Simulation summary

Ti6Co5Cu (Immm), Ga substituting for Co (site 2 of 3), 1 in 10 / PBEsol (remark: doubtful: it relaxed to a cell whose proportions differ from the given one's by over 8%) / mean density of states in a window of roughly ±0.4 eV centred on EF: 1.121 states/eV per atom / spin polarisation in the vicinity of the Fermi level: 10.37 % / total magnetization of the cell: 5.666 μB / largest atomic spin magnetic moment: 0.884 μB
N7 Ta3 W4 (P-6m2) / r2SCAN+SOC / mean density of states in a window of roughly ±0.4 eV centred on EF: 0.402 states/eV per atom